{"formula": "LuI3", "sg": "R-3", "xc": "r²SCAN shifted to the HSE06 gap + SOC", "ordinary index no at 589 nm (E ⊥ c)": 2.21, "refractive index along the c axis at 589 nm": 2.17}
{"formula": "C24H24N2O12", "sg": "P-1, #2", "xc": "r²SCAN+rVV10", "principal component of the electric field gradient at the nitrogen site [×10²¹ V/m²]": -2.52, "N quadrupolar asymmetry parameter ηQ": 0.75, "absolute value of the nuclear quadrupole coupling constant of nitrogen [MHz]": 1.25, "highest pure quadrupole resonance frequency of nitrogen [MHz]": 1.17}
{"formula": "C6H6Br2Cl2CuN4", "sg": "C2/c, #15", "xc": "r²SCAN+rVV10", "absolute value of the nuclear quadrupole coupling constant of bromine [MHz]": 192, "highest pure quadrupole resonance frequency of bromine [MHz]": 99.1, "principal component of the electric field gradient at the chlorine site [×10²¹ V/m²]": 37.9, "Cl quadrupolar asymmetry parameter ηQ": 0.07, "absolute value of the nuclear quadrupole coupling constant of chlorine [MHz]": 74.9, "highest pure quadrupole resonance frequency of chlorine [MHz]": 37.5}
{"formula": "C10H9ClO3", "sg": "P-1", "xc": "r²SCAN+rVV10", "electron DOS mass mde [m₀]": 5.5, "Nc at 300 K [cm⁻³]": 3.2e+20, "CB1–CB2 separation [eV]": 0.12, "effective mass of holes [m₀]": 5.7, "valence band DOS mass [m₀]": 7.5, "valence band effective density of states Nv at 300 K [cm⁻³]": 5.2e+20}
{"formula": "YZr2Ir2In3", "sg": "Amm2", "case": "193Ir Mössbauer spectrum", "xc": "r2SCAN", "Ir IS vs. Ir metal [mm/s]": 1.56}
{"formula": "Ba2ScGeS5", "sg": "Cmc21", "xc": "r²SCAN+rVV10", "Ba 5p PDOS per atom integrated over occupied states": 6.0, "band center ε_5p − EF of occupied Ba states [eV]": -13.65, "Sc 3d PDOS per atom integrated over occupied states": 1.6, "Ge 4s PDOS per atom integrated over occupied states": 1.5, "band center ε_4s − EF of occupied Ge states [eV]": -9.47, "Ge 4p PDOS per atom integrated over occupied states": 2.2}
{"formula": "SrZnNpO5", "sg": "C2/c, #15", "xc": "r2SCAN", "E_above_hull [meV atom⁻¹]": 53, "cohesive energy per atom [eV atom⁻¹]": 5.54, "ρ [g/cc]": 6.40, "heat of formation with spin-orbit effects included [eV atom⁻¹]": -2.850}
{"formula": "Rb2Cd3Br8", "sg": "C2/m, #12", "xc": "HSE06", "calculated smallest direct band-gap energy Eg,dir [eV]": 4.18, "calculated energy gap including spin-orbit interaction [eV]": 4.09}
{"formula": "PdAu2Zn5", "sg": "I4/mmm", "xc": "r2SCAN", "formation energy per atom [eV atom⁻¹]": -0.27}
{"formula": "NiIr2Sn4", "sg": "R-3m", "xc": "r2SCAN", "hyperbolic bandwidth [eV]": 0.00, "mean imaginary dielectric constant ε₂ due to interband transitions at wavelengths of 800 to 2500 nm": 35}
{"formula": "TiCoB", "sg": "Pnma, #62", "xc": "r2SCAN", "cell volume per atom [A^3/atom]": 10.2}
{"formula": "Y2Ta2C3", "sg": "C2/m, #12", "xc": "r2SCAN", "formation energy per atom [eV atom⁻¹]": -0.61}
{"formula": "Sr2PdP2", "sg": "C2/m, #12", "xc": "r2SCAN", "average Sr Bader charge [e]": 1.41, "average Pd Bader charge [e]": -0.57, "average P Bader charge [e]": -1.13}
{"formula": "La8P3OTe4", "sg": "R-3m", "xc": "r²SCAN+rVV10", "cell volume per atom [A^3/atom]": 29.0}
{"formula": "C7H12N12O4S", "sg": "P-1", "xc": "r²SCAN+rVV10", "electron effective mass at 7° from the b axis [m₀]": 4.6, "conduction-band effective mass 7° off the bc-plane normal [m₀]": 12}
{"formula": "Mg3Ni2Ga", "sg": "Fd-3m", "xc": "r2SCAN", "calculated electronic band gap [eV]": 0.00}
{"formula": "RaWF6", "sg": "C2/m, #12", "xc": "r²SCAN+U", "mh at 5° to the (001) plane normal [m₀]": 17, "mh at 5° to [100] [m₀]": 34}
{"formula": "TiVAl6", "sg": "P4/mmm", "xc": "r2SCAN", "calculated electronic band gap [eV]": 0.00}
{"formula": "alpha-VO(SO4)", "sg": "P4/n", "xc": "r²SCAN+U+rVV10", "electron band mass [m₀]": 2.00}
{"formula": "Mg2TiZn6", "sg": "P6/mmm", "xc": "r2SCAN", "μ_0M_s [T]": 0.11, "spin polarisation at the Fermi level [%]": -18}
{"formula": "PmSI", "sg": "R-3m, #166", "xc": "HSE06", "remark": "4f levels left out", "calculated smallest direct band-gap energy Eg,dir [eV]": 3.60, "calculated energy gap including spin-orbit interaction [eV]": 3.18, "calculated direct gap Eg,dir with spin-orbit coupling included [eV]": 3.50}
{"formula": "CaZnO2", "sg": "Pnma, #62", "xc": "r2SCAN", "shear modulus μ [GPa]": 63.6, "modulus of elasticity [GPa]": 160, "Poisson's ratio (μ)": 0.26, "ρ [g/cc]": 4.80, "bulk modulus under hydrostatic loading [GPa]": 107, "universal anisotropic index": 0.54}
{"formula": "Sr2Ag4Ga3Sn", "sg": "P-4m2", "xc": "r2SCAN", "C11 [GPa]": 96.2, "C12 [GPa]": 25.5, "C13 [GPa]": 54.4, "C33 [GPa]": 93.6, "C44 [GPa]": 24.4, "C66 [GPa]": 18.3}
{"formula": "Au2HfAl", "sg": "P63/mmc", "xc": "r2SCAN", "shortest Au–Al bond length [Å]": 2.66, "shortest Au–Hf bond length [Å]": 2.90}
{"formula": "CrFeCo14", "sg": "P4/mmm, #123", "xc": "r2SCAN", "principal component of the electric field gradient at the chromium site [×10²¹ V/m²]": -0.18, "Cr quadrupolar asymmetry parameter ηQ": 0.00, "absolute value of the nuclear quadrupole coupling constant of chromium [MHz]": 0.651, "highest pure quadrupole resonance frequency of chromium [MHz]": 0.326, "principal component of the electric field gradient at the iron site [×10²¹ V/m²]": 0.09, "Fe quadrupolar asymmetry parameter ηQ": 0.00}
{"formula": "CaMnB2O5", "sg": "P21/c", "xc": "r²SCAN+U", "E_above_hull [meV atom⁻¹]": 0.0, "ρ [g/cc]": 3.34}
{"formula": "CsCaGaS3", "sg": "Cmcm, #63", "xc": "r²SCAN+rVV10", "mh* along a [m₀]": 0.44, "effective mass of holes in the b direction [m₀]": 9.8}
{"formula": "Sr3Ni3Ga8", "sg": "Immm, #71", "xc": "r2SCAN", "unscreened Drude plasma frequency ħω_p [eV]": 3.37, "minimum Drude plasma frequency over polarization directions [eV]": 3.01, "lowest plasmon excitation energy [eV]": 13.06, "−ε1/ε2 at 633 nm": 0.14, "solar absorptance of an opaque sample [%]": 42, "VLT (10 nm film) [%]": 25}
{"formula": "La2Co2Cu", "sg": "Immm, #71", "xc": "r2SCAN", "avg. Bader vol. (La) [Å^3]": 22.9, "avg. Bader vol. (Co) [Å^3]": 18.0, "avg. Bader vol. (Cu) [Å^3]": 18.1}
{"formula": "CaIn2Bi2", "sg": "I4/mmm, #139", "xc": "r²SCAN+rVV10", "hyperbolic bandwidth [eV]": 0.00, "mean imaginary dielectric constant ε₂ due to interband transitions at wavelengths of 800 to 2500 nm": 27}
{"formula": "scandium aluminate", "sg": "P2_1/m, #11", "xc": "r2SCAN", "C46 [GPa]": 22.0}
{"formula": "InBr2", "sg": "Pnna", "xc": "r²SCAN+rVV10", "E_above_hull [meV atom⁻¹]": 29, "cohesive energy per atom [eV atom⁻¹]": 2.76, "ρ [g/cc]": 4.40, "experiment": "density 4.22 g/cm³"}